Calculated properties

Task: estimate the DFT-r2SCAN result for NbTa₅ in P2/m, monoclinic.
Answer: average DOS within approximately ±0.4 eV of the Fermi level 1.235 states/eV per atom